DFT results

[GGA-PBE] ordered Ga0.5Al0.5N in P3m1, neutral Ga vacancy defect (site 3 of 3), 48-atom supercell: mean radial shift ⟨Δr⟩ of the defect's first neighbours (negative if inward) = 0.195 angstrom, greatest distance moved by any host atom = 0.278 angstrom
[GGA-PBE] PbCdSeTe in R3m, (11-20) surface, 4.4 Å film: γ_surf = 0.1 J/m2
[GGA-PBE] TiTaNbC3 (110) in I4mm, 6.7 Å thin film: γ_surf = 1.5 J/m2
[GGA-PBE] ordered MoGe0.5Si1.5 (010) in Amm2, 9.1 Å thin film: E_vac − E_F = 4.2 eV
[GGA-PBEsol] ordered CdSe0.4Te0.6 in I-4m2: calculated energy band gap = 0.4 eV; vs measured: CdSe0.4Te0.6 (alloy): band gap 1.32 eV (minimum of gap versus composition)
[GGA-PBE] NbSiAs (100) in P4/nmm, 8.8 Å thin film: γ_surf = 1.8 J/m2
[DFT-LDA] PbNiI4 in C2/m (remark: doubtful: the gap is so narrow that the bands may be inverted): direction-averaged hole mass m_h (harmonic mean) = 0.556 m₀
[GFN1-xTB (tight binding)] β-tin Si in I41/amd (remark: doubtful: the k-mesh, or the interpolation on it, may be too coarse): average DOS within approximately ±0.4 eV of the Fermi level = 0.540 states/eV per atom
[PBE+D3(BJ)] GeSSe in P3m1, two-dimensional (2D) nanosheet, 2 monolayers: cleavage energy E_cl = 0.4 J/m2
[GGA-PBEsol] Cd2AsCl in P3m1, (11-20) surface, 6.6 Å film: conduction band minimum below the vacuum level = 4.3 eV
[GGA-PBE] AuGaO2 in P63/mmc, neutral Ga-on-Au antisite, 32-atom supercell: average DOS within approximately ±0.4 eV of the Fermi level = 0.047 states/eV per atom
[r²SCAN] rutile SnO2 in P42/mnm, (100) surface, 9.7 Å film: ⟨d_NN⟩ = 2.033 angstrom, film thickness measured between the outermost atomic centers = 9.284 angstrom, minimum interatomic distance = 2.004 angstrom
[PET-OMat-S (machine-learned potential)] ordered SnS0.5Te0.5 in Cm: mean atomic volume = 29 Å^3/atom
[PW91] CdSiN2 in R3m, Ag atom occupying a Cd lattice site, 1 out of 7 (remark: doubtful: it includes the strain energy of another functional's geometry): ΔE_sub = 1.2 eV
[PBE0@PBE] MgZnSe2 in P3m1: calculated energy band gap = 3.2 eV
[DFT-LDA] WNbSi4, (001)-oriented slab, thickness of about 12 Å, with substitution of the outermost Si by As: E_vac − E_F = 5.0 eV
[HSE06@PBE] 4H-tin diselenide, two-dimensional (2D) nanosheet, 3 monolayers (remark: doubtful): conduction band minimum below the vacuum level = 5.2 eV; vs measured: SnSe2 (P-3m1): electron affinity 5.18 eV (n-type)
[GGA-PBEsol] Al2TeSe, sheet (remark: doubtful): conduction band minimum below the vacuum level = 3.7 eV
[r²SCAN] KCo2In9 in P6/mmm, neutral In vacancy (2-fold site), 24-atom cell, from the pure elements: defect formation energy = 1.9 eV
[HSE06@PBE] SnSi2N4 (010) in P21/m, 6.1 Å thin film: calculated minimum direct band gap = 1.818 eV
[GGA-PBE] ordered WGe0.5Si1.5 in Cmmm, neutral Si vacancy defect (next to 2 Ge, 3 Si and 5 W), 24-atom supercell: average DOS within approximately ±0.4 eV of the Fermi level = 0.323 states/eV per atom
[r²SCAN] LiTi2O4 in I41/amd: average DOS within approximately ±0.4 eV of the Fermi level = 0.343 states/eV per atom
[GGA-PBEsol] Y2AsPO8 in I-4m2: direction-averaged hole mass m_h (harmonic mean) = 3.462 m₀, VRH shear modulus G = 59.66 GPa, aggregate Young's modulus Y (VRH) = 156.9 GPa, highest phonon frequency at q = 0 for the cell used in the calculation = 1009 cm^-1, ΔE_mix vs. I41/amd YAsO4 and I41/amd YPO4 = 6.636 meV/atom, ν_H = 0.315
[DFT-LDA] willemite-II Si3N4 in I-43d, neutral Si vacancy, 28-atom cell, Si-rich (remark: doubtful: it includes the strain energy of another functional's geometry): defect formation energy = 11.3 eV
[GGA-PBEsol] AlVC2 (10-10) in P63mc, 14.3 Å thin film: ⟨d_NN⟩ = 1.920 angstrom, film thickness measured between the outermost atomic centers = 12.97 angstrom, minimum interatomic distance = 1.840 angstrom
[DFT-LDA] Ni, (111) film, about 10 Å thick, with Ag for the outermost Ni: calculated energy band gap = 0.0 eV
[GGA-PBEsol] InSb3Se4Te2, sheet (remark: doubtful): VBM depth below vacuum = 5.4 eV
[GGA-PBEsol] NbAs2 in C2/m, (100) surface, 16.4 Å film (remark: doubtful: it includes the strain energy of another functional's geometry): γ_surf = 1.7 J/m2
[PW91] Ni2Cu3, (001)-oriented slab, slab thickness ca. 13 Å, Miller indices {110} in the underlying cubic lattice, Pt substitution at the outermost Ni positions: average DOS within approximately ±0.2 eV of the Fermi level = 0.879 states/eV per atom
[GGA-PBE] ordered Cs0.5Li0.5Br in P4/nmm: mean atomic volume = 35 Å^3/atom
[PBE0@PBE] InGa2AlP4 (010) in Cm, 7.9 Å thin film: conduction band minimum below the vacuum level = 3.5 eV
[PET-OMAD-S (machine-learned potential)] KBiS2 in R-3m, (11-20) surface, 6.2 Å film: γ_surf = 0.6 J/m2